compound  space group  case  theory  remark  result
rhombohedral Sr₂TlSbO₆  R-3  neutral vacant Sr site, 30-atom cell  BLYP+D3  -  net spin moment of the cell 1.988 μB; largest spin moment on one atom 0.338 μB
orthorhombic FeSO₄  Pmn2₁  (100)-oriented surface, 5.9 Å film  GAM  not the ground state; doubtful: it includes the strain energy of another functional's geometry  surface energy 0.32 J/m2
Ni2SiO4  Fd-3m  H substituting for O, 12.5% H  HSE06  -  lattice constant a 8.128 Å; mean distance from the doped site to its nearest neighbour 1.474 Å; change in volume per atom 2.460 %
orthorhombic CSi₃  Pmmn  -  HSE12s  -  calculated band gap 0.00 eV
tetragonal ZrPd₂Zn₂  P4/mbm  (101)-oriented surface, 10.6 Å film  rev-vdW-DF2  -  density of states within about 0.2 eV of the Fermi level 0.630 states/eV per atom
orthorhombic Ag₄Sc₄Cd₃InAl₄  Immm  -  r2SCAN  -  mean distance from Cd to its 12 nearest neighbours 3.004 Å
monoclinic Ti₃GeO₈  P2  neutral antisite Ge on the Ti sublattice (site 1 of 3), 24-atom cell, from the pure elements  PBEsol  -  defect formation energy 4.28 eV
monoclinic In₆TeS₂Se₃  Cm  sheet, 2 layers  LDA  doubtful  ionization energy 5.51 eV
tetragonal Ba₄P₂S  I4₁/amd  -  M08-HX  -  calculated widest gap near the Fermi level 2.874 eV; calculated gap between filled and empty levels 2.874 eV
cubic CoV  Pm-3m  -  PBEsol  -  density of states within about 0.2 eV of the Fermi level 1.076 states/eV per atom; mean Fermi velocity 2.614 10⁵ m/s; spin polarisation near the Fermi level 67.80 %; largest spin moment on one atom 1.217 μB
WRh3  Pmmn  -  SevenNet-l3i5 (machine-learned potential)  -  shear modulus (Hill average) 68.52 GPa; Young's modulus (Hill average) 189.0 GPa; Poisson's ratio (Hill average) 0.379; longitudinal speed of sound in a polycrystal 5.006 km/s; transverse speed of sound in a polycrystal 2.208 km/s; elastic Debye temperature 304.0 K
TaWSi4  C2/m  Sb substituting for Si (next to 5 Si, 4 Ta and 1 W), 1 in 24  rev-vdW-DF2  doubtful: it includes the strain energy of another functional's geometry  substitution energy 2.11 eV
tetragonal Fe₂GeSi  P4/mmm  (110)-oriented surface, 3.9 Å film  LDA  -  net moment 0.82 μB/atom
orthorhombic MoCoNi₂Si₅  Imm2  (010)-oriented surface, 5.7 Å film  r2SCAN  -  work function 4.73 eV
monoclinic Ge₁₀SnSi₃C₂  Cm  -  r2SCAN  -  mean distance from Si to its nearest neighbour 2.014 Å; mean distance from Sn to its nearest neighbour 2.241 Å
rhombohedral ScHf₂Zr₄  R-3m  -  PBEsol  -  energy of formation 0.01 eV/atom